Task: estimate the a mean-field microkinetic model on optB88-vdW//rev-vdW-DF2 (worse than guessing on published processes) result for thermal ALD of Ru on Ru(0001) from Ru(Me-amd)2(CO)2, then NH3, then H2 (doses: 10 Pa for 2 s then 100 Pa for 10 s then 100 Pa for 10 s, with 5 s purges, Me-amd: N,N'-dimethylacetamidinate) (remark: this model missed its lab check; the model has no sink for the precursor's carbon, so any that stays limits growth; self-limited growth).
Answer: net Ru GPC at 400 °C 3.4 atoms/nm²